Calculated properties

With DFT (r2SCAN), we obtain for Cs2AgF4 (Cmce) a density of 5.02 g/cm³, an energy above competing phases of -8 meV/atom and a cohesive energy of 3.43 eV/atom.
Calculations on LiSrPbReO6 (R3) with DFT (r2SCAN) yield a calculated band gap of 2.18 eV.